Relaxed structures from a DFT study of interstitial H near the interface of SiO2 on the polar faces of 4H-SiC (model 3)

They can include metastable forms and reference structures, such as a clean host or a free molecule. Learned potentials proposed many of the starting structures, and made any amorphous part.

A periodic cell (C91H9O62Si119, charge +1), relaxed in r2SCAN:
281
Lattice="11.0972 0 0 -0.4268 11.089 0 -0.2774 0.1456 26.3739" pbc="T T T"
C 4.123 4.499 0.594
C 3.269 7.489 0.585
C 0.034 0.056 0.741
C 8.028 0.79 0.664
C 5.027 1.529 0.69
C 1.956 2.187 0.743
C 10.126 3.015 0.721
C 7.136 3.768 0.67
C 1.151 5.224 0.736
C 5.505 9.647 0.669
C 9.295 5.971 0.787
C 6.309 6.712 0.752
C 0.329 8.177 0.784
C 8.505 8.985 0.813
C 2.412 10.414 0.835
Si 3.713 2.756 1.222
Si 9.768 1.266 1.263
Si 6.736 2.031 1.298
Si 0.723 3.501 1.325
Si 8.847 4.246 1.313
Si 5.848 4.984 1.292
Si 2.863 5.742 1.253
Si 8.026 7.207 1.334
Si 5.008 7.944 1.291
Si 4.186 10.888 1.271
Si -0.107 6.46 1.358
Si 2.025 8.661 1.366
Si 10.225 9.45 1.396
Si 7.169 10.187 1.36
Si 1.621 0.548 1.611
C 9.726 1.279 3.194
C 6.724 2.025 3.192
C 3.719 2.765 3.157
C 0.744 3.502 3.223
C 8.852 4.24 3.211
C 5.856 4.983 3.187
C 2.882 5.733 3.171
C -0.1 6.462 3.246
C 8.013 7.219 3.224
C 5.006 7.944 3.192
C 7.162 10.166 3.235
C 4.166 10.892 3.192
C 2.036 8.669 3.257
C 10.173 9.428 3.277
C 1.611 0.547 3.404
Si 6.298 0.302 3.838
Si 8.436 2.512 3.827
Si 5.433 3.259 3.808
Si 2.456 4.004 3.817
Si 7.573 5.478 3.827
Si 4.581 6.218 3.821
Si 6.72 8.435 3.838
Si 3.341 1.052 3.874
Si 0.308 1.797 3.896
Si 10.562 4.739 3.851
Si 1.608 6.946 3.862
Si 9.723 7.699 3.869
Si 3.74 9.172 3.851
Si 0.764 9.889 3.935
Si 8.876 10.656 3.862
C 6.298 0.299 5.737
C 8.434 2.515 5.733
C 5.439 3.26 5.715
C 2.459 4.004 5.73
C 7.575 5.478 5.731
C 4.584 6.22 5.726
C 6.72 8.431 5.737
C 3.326 1.05 5.767
C 0.318 1.792 5.782
C 10.57 4.742 5.752
C 1.61 6.954 5.762
C 9.718 7.697 5.767
C 3.738 9.177 5.752
C 0.758 9.905 5.814
C 8.867 10.651 5.76
Si 6.72 2.027 6.341
Si 8.861 4.246 6.35
Si 5.863 4.987 6.341
Si 1.608 0.557 6.395
Si 9.71 1.288 6.376
Si 3.739 2.777 6.36
Si 0.755 3.517 6.377
Si 2.885 5.724 6.368
Si -0.097 6.467 6.382
Si 8.006 7.203 6.359
Si 5.013 7.94 6.361
Si 2.039 8.674 6.4
Si 10.141 9.418 6.403
Si 7.154 10.152 6.36
Si 4.169 10.899 6.374
C 6.716 2.025 8.232
C 8.87 4.252 8.24
C 5.861 4.989 8.237
C 1.602 0.558 8.298
C 9.713 1.285 8.26
C 3.73 2.776 8.253
C 0.759 3.516 8.277
C 2.881 5.728 8.272
C -0.091 6.477 8.282
C 8.012 7.206 8.251
C 5.01 7.939 8.257
C 2.033 8.681 8.298
C 10.143 9.422 8.302
C 7.155 10.145 8.254
C 4.159 10.898 8.264
Si 7.155 3.758 8.833
Si 10.986 0.06 8.923
Si 8.002 0.787 8.854
Si 5.001 1.542 8.867
Si 2.037 2.285 8.913
Si 10.144 3.008 8.872
Si 4.153 4.491 8.883
Si 1.177 5.24 8.911
Si 9.297 5.983 8.878
Si 6.307 6.716 8.862
Si 3.307 7.448 8.91
Si 0.327 8.199 8.94
Si 8.44 8.92 8.912
Si 5.443 9.665 8.873
Si 2.455 10.408 8.911
C 7.991 0.779 10.73
C 7.161 3.762 10.705
C 6.315 6.72 10.747
C 10.976 0.068 10.843
C 4.987 1.543 10.764
C 2.038 2.288 10.838
C 10.146 2.998 10.762
C 4.145 4.489 10.794
C 1.174 5.24 10.831
C 9.316 5.989 10.772
C 3.301 7.449 10.829
C 8.448 8.912 10.833
C 5.44 9.664 10.762
C 2.449 10.416 10.817
C 0.333 8.213 10.87
Si 6.716 2.033 11.285
Si 8.88 4.255 11.316
Si 5.877 4.992 11.308
Si 1.595 0.56 11.442
Si 9.653 1.294 11.411
Si 0.736 3.51 11.413
Si 2.877 5.718 11.437
Si 8.021 7.167 11.434
Si 5.031 7.938 11.376
Si 7.15 10.149 11.38
Si 4.168 10.897 11.387
Si 3.749 2.778 11.461
Si -0.091 6.484 11.467
Si 2.044 8.708 11.486
Si 10.14 9.44 11.511
C 6.701 2.021 13.101
C 8.914 4.266 13.146
C 5.857 5 13.132
C 1.586 0.596 13.344
C 9.573 1.295 13.332
C 0.674 3.486 13.326
C 5.062 7.94 13.25
C 7.138 10.134 13.258
C 4.198 10.885 13.28
C 2.935 5.922 13.37
C -0.059 6.493 13.396
C 8.027 7.123 13.368
C 2.076 8.768 13.431
C 3.795 2.744 13.489
C 10.143 9.465 13.479
Si 6.327 0.352 13.781
Si 6.76 8.39 13.848
Si 3.361 0.961 13.949
Si 0.166 1.742 13.861
Si 8.274 2.667 13.864
Si 5.658 3.322 13.927
Si 10.508 4.775 13.921
Si 7.544 5.281 13.892
Si 4.718 6.234 13.856
Si 9.708 7.69 14.028
Si 3.863 9.175 13.971
Si 8.763 10.663 14.001
H 2.824 5.095 14.12
Si 1.618 7.086 14.051
Si 0.783 9.993 14.072
Si 2.268 3.474 14.18
C 7.172 3.746 15.126
O 6.442 0.574 15.397
O -0.034 1.774 15.473
O 10.235 4.808 15.548
O 4.85 5.969 15.462
H 9.698 7.655 15.51
O 6.704 8.276 15.471
O 3.365 0.809 15.576
O 4.221 9.142 15.602
O 8.446 10.684 15.633
O 1.728 7.157 15.69
O 0.988 10.176 15.721
O 1.979 3.393 15.783
H 7.189 3.74 16.211
Si 5.551 8.761 16.505
Si 7.107 11.12 16.466
Si 0.844 2.472 16.625
Si 1.938 11.166 16.627
Si 10.501 4.837 17.145
Si 4.738 6.055 17.072
Si 1.86 6.704 17.248
O 6.291 9.97 17.287
O 1.555 1.271 17.4
O 7.925 1.215 17.468
O 0.67 5.708 17.537
O 3.204 5.859 17.467
O 5.227 7.54 17.511
O -0.142 3.328 17.559
O 5.541 4.862 17.778
O 2.751 10.476 17.816
O 9.332 5.523 18.021
O 1.804 7.812 18.414
Si 7.62 1.673 18.972
O 7.057 3.187 19.006
Si 5.735 4.099 19.197
O 10.508 7.64 19.431
Si 2.603 10.509 19.437
Si 9.624 6.265 19.467
O 4.477 3.159 19.593
O 6.548 0.68 19.688
Si 0.912 8.201 19.73
O 9.015 1.618 19.79
O 1.174 9.81 19.831
O 3.855 9.6 19.927
O 3.083 0.928 20.038
O 8.174 6.66 20.029
O 5.967 5.215 20.336
O 10.426 5.151 20.344
O 5.89 7.863 20.534
Si 3.858 2.177 20.742
Si 6.769 6.537 20.81
Si 4.791 8.928 21.064
O 1.364 7.606 21.173
Si 6.291 0.602 21.304
Si 9.065 1.694 21.401
O 5.034 1.546 21.66
O 2.927 3.052 21.722
O 9.424 3.19 21.85
Si 10.37 4.493 21.824
O 5.594 10.162 21.762
O 10.132 0.651 22.005
O 7.611 1.243 21.985
O 2.811 5.696 22.093
O 3.815 8.132 22.063
Si 2.474 7.269 22.308
O 0.709 4.142 22.443
O 7.103 6.35 22.385
Si 2.313 4.247 22.616
O 9.663 5.59 22.756
O 8.734 9.632 23.255
Si 8.273 5.986 23.433
Si 9.499 11.05 23.446
O 2.006 7.595 23.862
O -0.129 11.011 24.113
O 2.734 4.171 24.195
O 8.657 7.272 24.313
Si 8.05 8.736 24.419
O 9.028 0.834 24.46
O 7.828 4.875 24.491
O 6.443 8.611 24.517
O 5.308 4.176 24.596
O 7.118 2.42 24.662
O 3.951 9.118 24.684
O 5.96 11.098 24.658
O 4.069 6.415 24.753
Si 3.159 7.738 25.05
Si 3.929 4.83 25.098
Si 7.589 0.988 25.184
Si 6.776 3.88 25.189
Si 5.38 9.673 25.186
Si 0.821 0.392 25.558
O 1.361 1.968 25.697
O 8.534 9.438 25.787
O 1.744 10.548 25.785
H 4.757 1.657 25.964
H 9.882 3.186 25.997
H 0.819 5.364 26.011
H 6.05 6.859 26.03
H 9.052 6.131 26.072
H 0.052 8.333 26.06

A periodic cell (C91H9O62Si119, net moment 1 μB), relaxed in r2SCAN:
281
Lattice="11.0972 0 0 -0.4268 11.089 0 -0.2774 0.1456 26.3739" pbc="T T T"
C 4.121 4.499 0.595
C 3.272 7.486 0.578
C 0.036 0.054 0.734
C 8.03 0.791 0.659
C 5.027 1.527 0.686
C 1.957 2.186 0.739
C 10.127 3.014 0.715
C 7.131 3.764 0.669
C 1.153 5.223 0.731
C 6.311 6.71 0.746
C 5.507 9.647 0.664
C 9.296 5.968 0.78
C 0.331 8.174 0.777
C 8.508 8.986 0.806
C 2.413 10.411 0.828
Si 3.714 2.754 1.222
Si 9.77 1.265 1.26
Si 6.735 2.028 1.298
Si 0.724 3.499 1.321
Si 8.846 4.244 1.308
Si 5.847 4.983 1.293
Si 2.864 5.741 1.254
Si 8.027 7.206 1.328
Si 5.011 7.942 1.288
Si 4.187 10.885 1.269
Si -0.106 6.457 1.354
Si 2.027 8.658 1.361
Si 10.228 9.447 1.391
Si 7.172 10.186 1.356
Si 1.623 0.545 1.606
C 9.728 1.276 3.187
C 6.725 2.022 3.187
C 3.721 2.761 3.153
C 0.746 3.499 3.216
C 8.853 4.237 3.204
C 5.857 4.981 3.183
C 2.883 5.73 3.167
C -0.098 6.459 3.239
C 8.015 7.217 3.215
C 5.008 7.941 3.186
C 2.039 8.665 3.248
C 7.163 10.163 3.228
C 4.168 10.888 3.186
C 10.176 9.425 3.269
C 1.613 0.543 3.396
Si 6.299 0.299 3.836
Si 8.437 2.509 3.824
Si 5.436 3.256 3.808
Si 2.457 4.001 3.816
Si 10.563 4.736 3.848
Si 7.575 5.475 3.825
Si 4.582 6.215 3.821
Si 6.722 8.431 3.836
Si 3.742 9.168 3.849
Si 3.344 1.048 3.872
Si 0.31 1.793 3.892
Si 1.609 6.943 3.861
Si 9.724 7.695 3.866
Si 0.767 9.885 3.93
Si 8.878 10.652 3.859
C 6.3 0.295 5.73
C 8.436 2.511 5.724
C 5.442 3.256 5.709
C 2.461 3.998 5.724
C 10.571 4.737 5.745
C 7.576 5.474 5.723
C 4.587 6.215 5.72
C 6.721 8.425 5.731
C 3.741 9.171 5.746
C 3.331 1.045 5.76
C 0.321 1.785 5.774
C 1.611 6.947 5.756
C 9.719 7.692 5.758
C 0.763 9.898 5.803
C 8.869 10.645 5.751
Si 6.723 2.022 6.344
Si 8.86 4.242 6.347
Si 5.866 4.982 6.344
Si 1.613 0.549 6.39
Si 9.712 1.282 6.37
Si 3.744 2.773 6.36
Si 0.756 3.511 6.374
Si 2.889 5.719 6.369
Si -0.097 6.463 6.38
Si 8.007 7.198 6.362
Si 5.015 7.934 6.365
Si 2.042 8.667 6.401
Si 10.146 9.412 6.398
Si 7.155 10.148 6.358
Si 4.173 10.892 6.375
C 9.716 1.278 8.247
C 6.72 2.021 8.228
C 3.738 2.773 8.246
C 8.867 4.248 8.23
C 5.864 4.983 8.232
C 8.014 7.2 8.246
C 7.155 10.14 8.241
C 1.609 0.548 8.284
C 0.759 3.509 8.272
C 2.887 5.72 8.264
C -0.092 6.471 8.274
C 5.011 7.929 8.255
C 2.037 8.669 8.292
C 10.15 9.417 8.284
C 4.164 10.889 8.257
Si 7.155 3.756 8.844
Si 10.991 0.053 8.916
Si 8.005 0.779 8.852
Si 5.005 1.533 8.87
Si 2.048 2.272 8.895
Si 10.13 3.002 8.857
Si 4.162 4.488 8.895
Si 1.183 5.242 8.898
Si 9.296 5.975 8.884
Si 6.308 6.707 8.874
Si 3.309 7.436 8.921
Si 0.33 8.193 8.939
Si 8.445 8.92 8.904
Si 5.446 9.653 8.879
Si 2.461 10.395 8.91
C 7.999 0.77 10.719
C 7.163 3.758 10.71
C 6.315 6.709 10.75
C -0.11 0.063 10.822
C 4.99 1.532 10.754
C 2.053 2.272 10.815
C 10.117 2.989 10.751
C 4.158 4.487 10.796
C 1.174 5.227 10.811
C 9.312 5.978 10.77
C 3.296 7.427 10.834
C 8.458 8.919 10.796
C 5.442 9.646 10.762
C 2.456 10.396 10.806
C 0.336 8.202 10.863
Si 6.723 2.023 11.284
Si 0.717 3.463 11.26
Si 1.607 0.54 11.427
Si 9.66 1.277 11.417
Si 8.859 4.26 11.365
Si 5.892 4.986 11.361
Si 8.023 7.181 11.432
Si 5.028 7.915 11.397
Si 7.158 10.139 11.375
Si 4.173 10.886 11.391
Si 3.769 2.781 11.481
Si 2.89 5.698 11.48
Si -0.106 6.478 11.469
Si 2.048 8.688 11.498
Si 10.143 9.436 11.503
H 1.095 4.43 12.721
C 6.721 1.994 13.081
C 8.89 4.257 13.192
C 5.869 4.982 13.18
C 7.148 10.131 13.244
C 1.616 0.597 13.311
C 9.634 1.312 13.325
C 0.735 3.592 13.345
C 8.038 7.169 13.294
C 5.033 7.89 13.267
C 4.19 10.88 13.272
C -0.072 6.493 13.396
C 2.081 8.721 13.438
C 3.798 2.771 13.456
C 2.867 5.677 13.457
C 10.161 9.475 13.465
Si 6.328 0.337 13.763
Si 0.25 1.782 13.805
Si 6.76 8.367 13.819
Si 3.372 1.018 13.92
Si 8.265 2.643 13.91
Si 5.678 3.281 13.941
Si 4.651 6.148 13.879
Si 10.442 4.808 13.961
Si 9.685 7.705 13.994
Si 3.863 9.16 13.973
Si 8.785 10.675 13.982
Si 2.484 3.917 14.139
Si 7.535 5.295 14.062
Si 1.642 6.999 14.061
Si 0.8 9.993 14.061
C 7.135 3.58 15.163
O 6.42 0.505 15.384
O 0.118 1.963 15.402
O 6.717 8.286 15.448
O 3.408 0.843 15.544
O 4.794 5.956 15.497
H 9.663 7.662 15.477
O 10.249 4.842 15.585
O 4.226 9.14 15.608
O 8.469 10.712 15.618
O 2.106 3.643 15.745
O 1.748 7.175 15.702
O 0.999 10.243 15.708
H 7.161 3.641 16.243
Si 7.112 11.108 16.443
Si 1.022 2.656 16.544
Si 5.571 8.755 16.488
Si 2.39 0.153 16.594
Si 4.721 6.065 17.094
Si 10.528 4.883 17.171
O 1.664 1.417 17.332
Si 1.867 6.763 17.265
O 6.325 9.951 17.288
O 7.901 1.208 17.457
O 0.009 3.414 17.548
O 5.249 7.545 17.512
O 0.619 5.85 17.583
O 3.194 5.91 17.551
O 5.523 4.871 17.805
O 2.722 10.531 17.814
O 9.329 5.495 18.07
O 1.813 7.891 18.421
Si 7.6 1.662 18.955
O 7.046 3.178 19.021
Si 5.736 4.107 19.209
O 10.502 7.673 19.444
Si 2.585 10.54 19.429
Si 9.633 6.288 19.48
O 4.474 3.181 19.628
O 6.527 0.679 19.688
Si 0.905 8.245 19.729
O 8.998 1.593 19.773
O 3.832 9.619 19.926
O 1.155 9.855 19.85
O 8.185 6.691 20.048
O 3.076 0.95 20.056
O 5.991 5.218 20.354
O 10.442 5.198 20.385
O 5.879 7.873 20.518
Si 3.856 2.189 20.761
Si 6.771 6.558 20.805
Si 4.776 8.936 21.047
O 1.357 7.641 21.174
Si 6.281 0.602 21.301
Si 9.056 1.687 21.379
O 5.034 1.551 21.677
O 2.925 3.054 21.753
O 9.411 3.189 21.813
Si 10.358 4.491 21.833
O 5.579 10.162 21.76
O 10.135 0.663 21.997
O 7.611 1.229 21.981
O 2.777 5.7 22.09
O 3.815 8.126 22.053
Si 2.464 7.279 22.299
O 7.098 6.392 22.388
O 0.691 4.123 22.461
Si 2.293 4.252 22.627
O 9.64 5.551 22.797
O 8.738 9.641 23.246
Si 8.253 6.002 23.44
Si 9.504 11.06 23.435
O 2.012 7.598 23.861
O -0.124 11.016 24.105
O 2.706 4.19 24.208
O 8.674 7.286 24.308
Si 8.059 8.747 24.413
O 9.035 0.836 24.458
O 7.763 4.924 24.51
O 6.452 8.621 24.512
O 5.278 4.129 24.601
O 7.148 2.435 24.653
O 4.08 6.408 24.749
O 3.96 9.115 24.678
O 5.961 11.107 24.655
Si 3.169 7.734 25.044
Si 3.918 4.825 25.102
Si 7.595 0.995 25.18
Si 6.756 3.878 25.192
Si 5.386 9.678 25.181
Si 0.823 0.392 25.552
O 1.364 1.966 25.692
O 8.54 9.447 25.782
O 1.746 10.547 25.777
H 4.757 1.655 25.961
H 9.883 3.184 25.99
H 0.823 5.363 26.006
H 6.051 6.854 26.025
H 9.056 6.128 26.065
H 0.054 8.33 26.053

A periodic cell (C91H9O62Si119, charge -1), relaxed in r2SCAN:
281
Lattice="11.0972 0 0 -0.4268 11.089 0 -0.2774 0.1456 26.3739" pbc="T T T"
C 8.032 0.787 0.649
C 4.125 4.493 0.585
C 3.279 7.482 0.577
C 0.038 0.051 0.722
C 5.03 1.523 0.674
C 1.959 2.183 0.725
C 10.129 3.01 0.703
C 7.134 3.76 0.658
C 1.155 5.22 0.719
C 6.314 6.707 0.735
C 5.512 9.643 0.655
C 9.299 5.963 0.772
C 0.334 8.172 0.766
C 8.51 8.985 0.798
C 2.416 10.408 0.815
Si 3.717 2.749 1.213
Si 2.866 5.736 1.246
Si 9.772 1.262 1.254
Si 6.738 2.024 1.291
Si 0.726 3.496 1.311
Si 8.849 4.239 1.301
Si 5.851 4.98 1.285
Si -0.104 6.454 1.346
Si 8.031 7.203 1.317
Si 5.017 7.94 1.284
Si 4.191 10.882 1.26
Si 2.029 8.657 1.353
Si 10.23 9.445 1.384
Si 7.175 10.184 1.353
Si 1.626 0.543 1.594
C 3.722 2.756 3.138
C 9.728 1.274 3.176
C 6.727 2.018 3.177
C 0.746 3.495 3.202
C 8.855 4.233 3.191
C 5.86 4.978 3.17
C 2.884 5.727 3.152
C -0.098 6.458 3.226
C 8.017 7.216 3.2
C 5.012 7.94 3.175
C 2.039 8.665 3.236
C 7.165 10.164 3.221
C 4.17 10.885 3.172
C 10.175 9.425 3.258
C 1.613 0.541 3.381
Si 6.3 0.296 3.834
Si 8.439 2.507 3.821
Si 5.437 3.253 3.799
Si 2.458 3.997 3.804
Si 10.565 4.733 3.84
Si 7.58 5.474 3.815
Si 4.585 6.213 3.809
Si 1.61 6.942 3.848
Si 6.727 8.431 3.829
Si 3.743 9.168 3.841
Si 3.343 1.042 3.863
Si 0.31 1.789 3.884
Si 9.724 7.696 3.857
Si 0.765 9.886 3.923
Si 8.879 10.652 3.857
C 6.299 0.292 5.726
C 3.327 1.035 5.744
C 8.436 2.51 5.719
C 5.442 3.253 5.694
C 2.461 3.995 5.701
C 10.572 4.736 5.73
C 7.584 5.475 5.706
C 4.589 6.215 5.699
C 1.609 6.95 5.734
C 9.716 7.697 5.743
C 6.727 8.427 5.716
C 3.74 9.171 5.732
C 8.867 10.647 5.748
C 0.319 1.781 5.76
C 0.755 9.902 5.79
Si 6.721 2.022 6.342
Si 3.738 2.762 6.342
Si 8.866 4.242 6.348
Si 5.873 4.984 6.322
Si 2.887 5.718 6.347
Si 5.021 7.935 6.345
Si 1.61 0.55 6.394
Si 9.713 1.284 6.376
Si 0.757 3.505 6.361
Si -0.1 6.467 6.364
Si 8.008 7.198 6.356
Si 2.034 8.672 6.384
Si 10.141 9.414 6.401
Si 7.155 10.147 6.362
Si 4.169 10.89 6.375
C 9.715 1.281 8.249
C 6.716 2.02 8.223
C 3.727 2.753 8.21
C 0.759 3.499 8.238
C 8.874 4.247 8.229
C 5.877 4.986 8.194
C 2.884 5.721 8.229
C -0.1 6.481 8.242
C 8.011 7.2 8.239
C 5.023 7.936 8.22
C 7.154 10.139 8.246
C 1.604 0.551 8.288
C 2.024 8.682 8.259
C 10.143 9.417 8.289
C 4.159 10.886 8.257
Si 7.156 3.756 8.836
Si 4.175 4.463 8.819
Si 10.987 0.055 8.928
Si 8.005 0.783 8.856
Si 4.996 1.533 8.874
Si 2.039 2.283 8.914
Si 10.151 3.005 8.879
Si 1.154 5.228 8.858
Si 9.299 5.98 8.882
Si 6.303 6.708 8.859
Si 3.315 7.467 8.858
Si 0.33 8.191 8.936
Si 8.44 8.913 8.916
Si 5.442 9.653 8.886
Si 2.452 10.396 8.921
C 7.995 0.775 10.719
C 7.157 3.765 10.702
C 4.176 4.449 10.671
C 1.14 5.231 10.724
C 6.306 6.71 10.74
C 3.311 7.479 10.725
C 10.978 0.062 10.832
C 4.978 1.535 10.761
C 2.04 2.288 10.827
C 10.159 3.001 10.761
C 9.319 5.988 10.768
C 8.447 8.903 10.824
C 5.435 9.644 10.774
C 2.444 10.393 10.821
C 0.336 8.204 10.859
Si 2.892 5.71 11.15
Si 6.712 2.027 11.28
Si 8.881 4.252 11.325
Si 5.845 4.987 11.321
Si 1.6 0.557 11.45
Si 9.663 1.298 11.416
Si 0.76 3.532 11.447
Si 8.011 7.155 11.44
Si 5.007 7.903 11.408
Si 7.147 10.143 11.381
Si 4.158 10.888 11.408
Si 3.743 2.796 11.49
Si -0.068 6.474 11.477
Si 2.052 8.665 11.512
Si 10.143 9.432 11.511
H 2.905 5.676 12.578
C 6.704 2.006 13.084
C 8.897 4.269 13.15
C 5.781 4.99 13.143
C 7.129 10.124 13.247
C 1.592 0.579 13.332
C 9.605 1.31 13.321
C 4.995 7.858 13.294
C 4.171 10.888 13.298
C 0.743 3.544 13.353
C -0.044 6.484 13.4
C 8.001 7.112 13.363
C 3.763 2.803 13.505
C 2.082 8.672 13.473
C 10.137 9.455 13.467
Si 6.31 0.345 13.764
Si 6.72 8.367 13.844
Si 0.228 1.801 13.852
Si 8.275 2.658 13.853
Si 5.624 3.297 13.9
Si 10.525 4.769 13.911
Si 7.491 5.265 13.886
Si 3.333 1.032 13.956
Si 9.703 7.671 14.009
Si 3.846 9.152 13.993
Si 8.771 10.678 13.984
Si 4.604 6.126 14.089
Si 0.793 9.964 14.061
Si 2.395 3.945 14.316
Si 1.628 6.98 14.295
C 2.877 5.68 14.426
C 7.156 3.717 15.106
O 6.431 0.59 15.379
O -0.03 1.762 15.458
H 9.655 7.648 15.488
O 6.748 8.411 15.471
O 3.352 0.813 15.587
O 10.289 4.844 15.556
O 5.353 6.061 15.58
O 4.23 9.139 15.635
O 8.457 10.748 15.622
O 0.957 10.202 15.705
O 1.977 3.363 15.845
O 1.341 7.453 15.885
H 7.164 3.733 16.191
Si 7.114 11.177 16.439
Si 5.591 8.829 16.521
Si 0.853 2.464 16.606
Si 1.905 11.174 16.612
Si 10.586 4.824 17.142
Si 4.856 6.177 17.105
O 3.284 6.108 17.333
Si 1.83 6.769 17.268
O 6.31 10.056 17.308
O 1.512 1.243 17.422
O 7.901 1.287 17.452
O -0.177 3.288 17.552
O 0.806 5.594 17.613
O 5.346 7.651 17.6
O 2.694 10.452 17.82
O 5.503 4.963 17.94
O 9.411 5.55 18.003
O 1.788 7.752 18.562
Si 7.592 1.697 18.96
O 7.023 3.205 19.067
Si 5.703 4.117 19.283
Si 2.557 10.496 19.43
Si 9.609 6.255 19.461
O 10.453 7.653 19.506
O 4.448 3.157 19.643
O 6.53 0.688 19.681
O 8.986 1.623 19.787
Si 0.863 8.201 19.802
O 3.818 9.598 19.933
O 1.137 9.811 19.886
O 8.127 6.598 19.991
O 3.055 0.913 20.055
O 10.391 5.149 20.374
O 5.95 5.162 20.496
O 5.854 7.832 20.539
Si 3.833 2.151 20.762
Si 6.754 6.524 20.828
Si 4.758 8.909 21.049
Si 6.273 0.579 21.289
O 1.276 7.63 21.274
Si 9.037 1.686 21.392
O 5.014 1.512 21.674
O 5.581 10.136 21.744
O 2.915 3.023 21.764
Si 10.345 4.474 21.837
O 9.386 3.179 21.867
O 10.125 0.656 21.988
O 7.596 1.207 21.987
O 2.764 5.688 22.096
O 3.78 8.117 22.059
Si 2.438 7.263 22.331
O 0.685 4.102 22.449
O 7.145 6.437 22.402
Si 2.286 4.232 22.624
O 9.668 5.558 22.809
O 8.747 9.629 23.239
Si 9.505 11.052 23.426
Si 8.282 6.008 23.452
O 2.006 7.577 23.898
O -0.122 11.014 24.092
O 2.707 4.18 24.205
O 8.696 7.285 24.337
O 9.035 0.828 24.447
Si 8.067 8.742 24.412
O 7.772 4.916 24.498
O 6.46 8.612 24.504
O 7.151 2.429 24.644
O 5.283 4.124 24.589
O 5.965 11.099 24.646
O 4.09 6.4 24.744
O 3.968 9.102 24.674
Si 3.922 4.817 25.095
Si 3.179 7.723 25.056
Si 7.597 0.988 25.172
Si 6.761 3.873 25.183
Si 5.393 9.669 25.176
Si 0.825 0.389 25.542
O 1.364 1.964 25.676
O 8.534 9.461 25.774
O 1.75 10.546 25.762
H 4.762 1.652 25.949
H 9.883 3.178 25.978
H 0.825 5.362 25.993
H 6.051 6.851 26.014
H 0.057 8.328 26.042
H 9.061 6.12 26.058
